formula & space group & functional & result \\
\hline
GaAl4As5 & Imm2 & r2SCAN+rVV10 & formation energy -0.57 eV/atom \\
BaNi2Si2 & I4/mmm & r²SCAN & width of the hyperbolic range of photon energy 0.00 eV; chroma C* 16; lightness L* 74; redness a* 9; yellowness b* 13; least plasma energy over polarisations 3.49 eV \\
LaSiBi & Cmcm & r2SCAN+rVV10 & theoretical band gap 0.00 eV \\
Ag1 Br2 P1 Sr2 & P6$_{3}$/mmc & r²SCAN & net magnetic moment 0.00 μB/atom \\